* H2 adsorbed on Ru(0001) precovered with 9.8 CO per nm², 1.02 nm² cell: optB88-vdW//rev-vdW-DF2 (remark: the same calculation in rev-vdW-DF2 missed its lab check on clean surfaces; it may split as it lands) change in adsorption energy from the clean surface (positive if weaker) 0.12 eV
* hydroxylated monoclinic HfO$_{2}$(-111) with 2.3 terminal and 2.3 bridging OH/nm², reaction O-H* + Hf(OiPr)4 → O-Hf(OiPr)3* + iPrOH (first ligand exchange), 1.31 nm² supercell: transition-state theory on RPBE//r2SCAN+rVV10 (remark: r2SCAN+rVV10 missed its lab check on barriers; the products lie above the transition state) log10 of the rate constant of crossing the barrier in s⁻¹ (from the adsorbed state, 100 °C) 5.7, log10 of the rate constant of crossing the barrier in s⁻¹ (from the adsorbed state, 200 °C) 7.2, log10 of the rate constant of crossing the barrier in s⁻¹ (from the adsorbed state, 300 °C) 8.1
* N dangling bond bonded to three Ga, close to the interface of SiO$_{2}$ on polar GaN faces, 0.8 Å into the GaN from interface 2, the N face, (000-1), of GaN against SiO2, total charge 0, reaction: N-H → bare N + H on a nearby anion: HISS + transition-state theory with a kT/h prefactor (remark: one path at one site in one model; not checked against measurements) log10 of the zero-point-corrected forward rate per second (at 125 °C) -5.1, log10 of the zero-point-corrected forward rate per second (at 400 °C) 2.5
* uncovered TiN(100) compared with amorphous Al$_{2}$O$_{3}$ having an OH density of 7.2 nm⁻², initial uptake of MoOCl4 after the inhibitor pyridine (100 Pa; a full layer wherever it stays), at 10 Pa precursor: transition-state theory on r2SCAN+rVV10 (no better than guessing on published processes) (remark: this method missed its lab check on sticking probabilities; first steps on ideal surfaces, not a film's selectivity; one patch of a glass that a learned potential made; the limits are for a further step that takes 1 s or no time; the slab has a lower form; this approach missed its lab check on selectivity; uptake on TiN(100) may be too high) lower limit of log10 of the uptake rate on TiN(100) over that on Al2O3 (550 °C) -3.2, upper limit of log10 of the uptake rate on TiN(100) over that on Al2O3 (550 °C) 0.0
* Al (Fm-3m), open step along [11-2] on the (111) surface, unreconstructed, one layer high, from the vicinal (132) surface with terraces 5.7 Å wide: GGA-PBEsol lowering of the step energy by relaxation (per period) 67 meV, number of missing neighbours per period (within 3.41 Å, beyond the terraces') 4, step period 4.92 Å, step height 2.32 Å
* CH$_{3}$-functionalized α-cristobalite SiO$_{2}$(101) with 4.9 Si–CH$_{3}$ sites/nm², C atom (in C5H8O2; bonded to 3 H and C; one of 2 alike) of reacted acetylacetone (enol) (turned into C6H11O2 (with CH3 from the slab, on Si)), surface concentration Γ = 0.61 nm⁻²: HSE06 ΔSCF on r2SCAN+rVV10 geometries (remark: not checked against measurements; other products may be lower) core-level C 1s binding-energy shift (relative to C bonded to 3 H and C in gaseous Hacac, 1.49 Å from its heavy neighbour) -1.74 eV
* cubic diamond (carbon), H interstitial defect, q = +1, point group C1, approximately C2: PBEsol at r2SCAN's lattice mean distance from H to 2 C neighbours (for the defect's H, 96-site cell, one k-point) 1.167 Å
* the reaction Ru(Me-amd)(CO)* → Ru(Me-amd)* + CO* on Ru/Si-terminated CsCl-type RuSi(110), Me-amd: N,N'-dimethylacetamidinate: r2SCAN+rVV10//rev-vdW-DF2 (remark: this method puts whole depositions too far uphill) reaction energy (each species adsorbed separately) 0.72 eV